| formula | space group | system | theory | remark | result |
|---|---|---|---|---|---|
| RuO2 | - | (100) film, about 9 Å thick, with Se for the outermost O | r²SCAN+rVV10 | - | work function 5.26 eV |
| VZr₂N₃ | P3̄m1 | - | DFT (PBEsol) | doubtful | a-axis length 3.137 angstrom; unit cell dimension c 7.521 angstrom; ρ 7.134 g/cm^3; ⟨dNN⟩ 2.181 angstrom; minimum distance between any two atoms 2.123 angstrom |
| AlGaAs₂ | P3m1 | substitutional Pb on the Ga site (site 2 of 3), 1-in-9 replacement | DFT (PBEsol) | - | substitution energy E_sub 1.52 eV |
| NiIrMo₆ | Pm3̄ | - | DFT (PBE) | - | D(E) averaged from about 0.4 eV below to about 0.4 eV above EF 1.143 states/eV per atom |
| AlGa₃In₂As₃P₃ | P1 | - | rSCAN | doubtful: it includes the strain energy of another functional's geometry | E_form -0.47 eV per atom |
| W₄Te₃SSe₄ | Pm | - | r²SCAN+rVV10 | - | E_form -0.44 eV per atom |
| Cd2Hg3Se2Te3 | Cm | (010) surface, 4.6 Å film | HSEsol | - | calculated band gap Eg 2.20 eV |
| MgCdTe2 | P3m1 | - | TPSS | - | calculated band gap Eg 1.53 eV |
| bcc elemental iron(001) surface | Im3̄m | slab thickness = 8.5 Å | DFT (PBEsol) | - | magnetic moment per atom 2.65 μ_B/atom |
| Ga2SeS | P3m1 | sheet, 3 layers | HSE06@PBE | - | calculated band gap Eg 2.12 eV |
| BiAsSe2Te | R3m | sheet, 1 layer | PBE+D3(BJ) | - | directional harmonic mean hole mass ⟨1/mh*⟩⁻¹ 0.654 m0 |
| SrS | - | (001) film, about 12 Å thick, with Ba for the outermost Sr | DFT (PBE) | - | ionization potential (IP) 3.81 eV |